DFT results

Calculations on KSrSb in P63/mmc with r²SCAN yield an average electron effective mass of 0.33 mₑ.

Calculations on a sheet of Ti$_{2}$SbTe$_{2}$ in R$\bar{3}$m, No. 166 (2 layers thick) with rVV10 yield a cleavage energy of 0.52 J/m^2.

With r²SCAN, we obtain for the (100) SnCd$_{4}$Se$_{5}$ surface in I4/mmm, No. 139 (film 4.0 angstroms in thickness) a nearest-neighbor distance averaged over all atoms of 2.635 angstrom, a film thickness (nucleus to nucleus) of 2.934 angstrom and a shortest interatomic distance of 2.582 angstrom.

With HSE06, we obtain for the (100) Sn$_{2}$CdBeAs$_{4}$ surface in I$\bar{4}$, No. 82 (film 14.5 angstroms in thickness) a computed minimum direct band gap of 1.408 eV.

With PET-MAD-S 1.6+D3(BJ) (machine-learned potential), we obtain for ordered Sn$_{0.8}$Ge$_{0.2}$S$_{0.2}$Se$_{1.8}$ in Cm, No. 8 an arithmetic mean of the Voigt and Reuss shear moduli of 17.26 GPa, an aggregate Young's modulus Y (VRH) of 44.80 GPa and a Poisson's ratio from the Hill-averaged bulk and shear moduli of 0.298.

Calculations on ordered CsCaAs$_{0.5}$Sb$_{0.5}$ in P4mm, No. 99 with PBEsol yield a cell volume per atom of 38.8 Å³ per atom.

Calculations on a Pt substitutional on Ta in TaLaO$_{4}$ in Cmc2$_{1}$, No. 36 (substitution level 1/4) with r²SCAN+rVV10 (remark: doubtful: it includes the strain energy of another functional's geometry) yield an energy of substitution of 10.14 eV.

Calculations on a Pb substitutional on Mg in AgAu$_{9}$Mg$_{2}$ in P4/mmm, No. 123 (substitution level 1/4) with PBEsol yield an energy of substitution of 2.32 eV.

With PBEsol, we obtain for a neutral B interstitial in Sr2RuRhSi2 in P-4m2 (24-atom cell) a density of states within about 0.4 eV of the Fermi energy of 0.466 states/eV per atom.

Calculations on a Na substitutional on Sn in rutile SnO$_{2}$ (12.5% Na substitution) with Hartree-Fock yield a computed ε(lowest unoccupied) − ε(highest occupied) of 4.953 eV.

Calculations on the (11-20) surface of InAl4AsSb4 in R3m (6.5 Å film) with HSE06 yield a nearest-neighbor distance averaged over all atoms of 2.612 angstrom, a film thickness (nucleus to nucleus) of 5.240 angstrom and a shortest interatomic distance of 2.418 angstrom.

With r²SCAN, we obtain for a P substitutional on O (5-fold site) in perovskite VYO$_{3}$ in Pnma, No. 62 (substitution level 1/24) an energy of substitution of 6.83 eV.